Calculated properties

Sc9Hf11C4N16 (C2/m) by r2SCAN -> K_0 245 GPa